First-principles data

Task: estimate the DFT (PBEsol) result for Hf2Ti2In [Pmmm, orthorhombic] (-2% equibiaxial strain in (001)) (remark: doubtful).
Answer: energy relative to the unstrained structure 6.773 meV/atom

Task: estimate the r2SCAN+SOC result for CsBiSSe [R3m, rhombohedral] (-0.8% equibiaxial strain in (0001)).
Answer: energy relative to the unstrained structure 0.839 meV/atom and mean in-plane stress (negative in compression) -0.516 GPa

Q: What does HSE06 hybrid DFT give for CaEuFe4Si4 [Cmmm, orthorhombic] (-1% equibiaxial strain in (010)) (remark: doubtful)?
A: The energy relative to the unstrained structure is 1.624 meV/atom and the mean in-plane stress (negative in compression) is -1.535 GPa.

Task: estimate the HSE06 hybrid DFT result for CoNi4Cu3 [P2/m, monoclinic] (+1% equibiaxial strain in (001)) (remark: doubtful).
Answer: energy relative to the unstrained structure 2.041 meV/atom and mean in-plane stress (negative in compression) 2.607 GPa

Q: What does Stillinger-Weber (force field) give for β-HgS ([111] axis strained uniaxially by -3.6%)?
A: The energy relative to the unstrained structure is 7.825 meV/atom and the uniaxial stress σ (positive in tension) is -2.701 GPa.

Q: What does PET-OMat-S (machine-learned potential) give for Mn2AlB2 MAB phase ((001)-plane biaxial strain: +2.4%, cell clamped out of plane)?
A: The energy relative to the unstrained structure is 15.71 meV/atom and the mean in-plane stress (negative in compression) is 10.85 GPa.

Q: What does MACE-MPA-0 (machine-learned potential) give for Ru3Ni2Al5 [P2/m, monoclinic] (-0.75% equibiaxial strain in (001))?
A: The energy relative to the unstrained structure is 1.565 meV/atom and the mean in-plane stress (negative in compression) is -2.591 GPa.

Task: estimate the r2SCAN-L result for Pb7SnSe8 [Fm-3m, cubic] (+1% equibiaxial strain in (001)).
Answer: energy relative to the unstrained structure 2.286 meV/atom and mean in-plane stress (negative in compression) 1.256 GPa

Task: estimate the CHGNet 0.3.0 (machine-learned potential) result for LaNi [Cmcm] (-2% biaxial strain in the (001) plane).
Answer: energy relative to the unstrained structure 1.741 meV/atom and mean in-plane stress (negative in compression) -0.606 GPa

Q: What does EAM (force field) give for CoNi5 [P-62m, hexagonal] (+1% equibiaxial strain in (0001))?
A: The energy relative to the unstrained structure is 2.587 meV/atom and the mean in-plane stress (negative in compression) is 3.610 GPa.

Q: What does HSE06 hybrid DFT give for V2Ru3Ir3 [R-3m, rhombohedral] ([0001], [11-20] shear strain component = +5.4%)?
A: The energy relative to the unstrained structure is 19.69 meV/atom and the σ_shear is 9.146 GPa.

Q: What does PET-OMat-S (machine-learned potential) give for 15R-ZnS [R3m] (+0.75% uniaxial strain along [0001])?
A: The energy relative to the unstrained structure is 0.424 meV/atom and the uniaxial stress σ (positive in tension) is 0.895 GPa.

Task: estimate the PET-MAD-S 1.6+D3(BJ) (machine-learned potential) result for Cd2Mg3S3Se2 [Imm2, orthorhombic] (+0.8% equibiaxial strain in (010)).
Answer: energy relative to the unstrained structure 0.899 meV/atom and mean in-plane stress (negative in compression) 0.718 GPa

Task: estimate the SevenNet-l3i5 (machine-learned potential) result for SrTaO3 [I4/mcm] (+1.5% uniaxial strain along [110], other dimensions held).
Answer: energy relative to the unstrained structure 2.802 meV/atom and uniaxial stress σ (positive in tension) 4.400 GPa

Q: What does DFT (PBEsol) give for Cs2U2O7 [C2/m, monoclinic] (+1.5% equibiaxial strain in (001))?
A: The energy relative to the unstrained structure is 5.121 meV/atom and the mean in-plane stress (negative in compression) is 2.730 GPa.

Q: What does MACE-MPA-0 (machine-learned potential) give for CdMnS2 [Cm, monoclinic] (+0.5% equibiaxial strain in (100))?
A: The energy relative to the unstrained structure is 0.294 meV/atom and the mean in-plane stress (negative in compression) is 0.388 GPa.

Task: estimate the SevenNet-0 (machine-learned potential) result for TaMo8 [I4/mmm, tetragonal] (+1.5% equibiaxial strain in (100)).
Answer: energy relative to the unstrained structure 4.837 meV/atom and mean in-plane stress (negative in compression) 3.185 GPa

Q: What does SevenNet-l3i5 (machine-learned potential) give for Ca2Ag7AuP4 [Pm, monoclinic] ((001)-plane biaxial strain: +2.4%, cell clamped out of plane)?
A: The energy relative to the unstrained structure is 10.60 meV/atom and the mean in-plane stress (negative in compression) is 3.464 GPa.

Task: estimate the MACE-MPA-0 (machine-learned potential) result for Rb3TcO4 [I-42m, tetragonal] ([100] axis strained uniaxially by +2%).
Answer: energy relative to the unstrained structure 1.142 meV/atom and uniaxial stress σ (positive in tension) 0.802 GPa

Q: What does DFT (PBEsol) give for Pb2Cd2SnS5 [I4mm, tetragonal] (-1% equibiaxial strain in (110))?
A: The energy relative to the unstrained structure is 2.421 meV/atom and the mean in-plane stress (negative in compression) is -1.579 GPa.

Task: estimate the PET-OMat-S (machine-learned potential) result for Ca3Cu2O4Cl2 [I4/mmm] (+1% biaxial strain in the (100) plane).
Answer: energy relative to the unstrained structure 0.915 meV/atom and mean in-plane stress (negative in compression) 1.014 GPa

Q: What does MACE-MPA-0 (machine-learned potential) give for PdSn3 [Pmmn, orthorhombic] ((001)-plane biaxial strain: +1%, cell clamped out of plane)?
A: The energy relative to the unstrained structure is 1.694 meV/atom and the mean in-plane stress (negative in compression) is 1.096 GPa.

Q: What does PET-OMat-S (machine-learned potential) give for Fe2Co3Pt [P-3m1, trigonal] ([0001] axis strained uniaxially by +1.2%)?
A: The energy relative to the unstrained structure is 1.732 meV/atom and the uniaxial stress σ (positive in tension) is 3.671 GPa.

Q: What does PET-MAD-S 1.6 (machine-learned potential) give for Al7PAs6 [R3m, rhombohedral] ((0001)-plane biaxial strain: +2%, cell clamped out of plane)?
A: The energy relative to the unstrained structure is 9.656 meV/atom and the mean in-plane stress (negative in compression) is 3.253 GPa.